First-principles data

a-InGaZnO4 obtained at a quenching rate of 270 K ps⁻¹, O atom (bonded to 1 In, 1 Ga and 2 Zn; to 1 In, 1 Ga and 1 Zn without the defect; 2.94 Å from the defect) at interstitial H (charge -1; as H on metal; nearest metals Ga at 1.6 Å, Ga at 2.2 Å, In at 2.2 Å, Ga at 2.8 Å and Zn at 3.0 Å) by LAK on r2SCAN geometries (remark: such values missed their lab check; a learned potential made the glass; usually not the lowest form at this charge) -> ¹⁷O quadrupole coupling constant (C_Q) 3.71 MHz